First-principles data

1. LiN3 [C2/m]: r²SCAN+rVV10 formation energy -0.21 eV/atom [expt.: formation enthalpy = 10.8 kJ/mol (298 K)]
2. Cd4MnIn2Te8 [I-4m2]: HSE calculated least direct gap 1.59 eV
3. Eu3Pb7 [Cmmm], (010) facet: r²SCAN (remark: on (010), N next to Eu, H to Eu and Pb) barrier to splitting adsorbed NH3 in r2SCAN 1.54 eV, barrier to splitting gaseous NH3 in r2SCAN 0.79 eV, energy of NH3's fragments side by side in r2SCAN 0.08 eV, transition-state energy for splitting NH3 in r2SCAN 0.79 eV
4. Cd5OS4 [I-4], (312) facet: r²SCAN+rVV10 surface energy 0.64 J/m2
5. BiIn2P [I-42d]: r²SCAN+rVV10 volume 31.0 Å³/atom
6. orthorhombic perovskite strontium metaplumbate, (010) facet: r²SCAN+rVV10 (remark: may be polar) surface energy 1.18 J/m2
7. AlCsTe2 [I4/mcm]: r²SCAN+rVV10 calculated least direct gap 2.54 eV
8. Ga4Sb2SnTe [I-42m]: the study of doping limits (r²SCAN+rVV10, against HSE06's band edges) n-type doping limit below the conduction-band bottom 0.50 eV, p-type doping limit above the valence-band top 0.08 eV
9. Al5C3N [P63mc]: r²SCAN+rVV10 magnetic moment 0.00 μB/atom
10. Sr2Rh3Ga9 [C2/c]: r²SCAN formation energy -0.61 eV/atom
11. Tb2Ni2Zn [Immm], (112) surface, no spin: GGA-PBEsol surface energy 1.34 J/m2
12. CsYSe4 [P4/nbm]: r²SCAN (remark: no self-trapped carrier was found) hole self-trapping energy 0.00 eV